DFT results

Crystal & Symmetry & Method & V$_{zz}$(Ag) [×10²¹ V/m²] & (V$_{xx}$ − V$_{yy}$)/V$_{zz}$ at the Ag site & V$_{zz}$(Ta) [×10²¹ V/m²] & (V$_{xx}$ − V$_{yy}$)/V$_{zz}$ at the Ta site & Ta quadrupolar coupling constant C$_Q$ (absolute value) [MHz] & Highest nuclear quadrupole resonance frequency of tantalum [MHz] \\
\hline
AgTa(AsO4)2 & P-3m1 & DFT-r2SCAN & -2.32 & 0.00 & 1.39 & 0.00 & 107 & 22.9 \\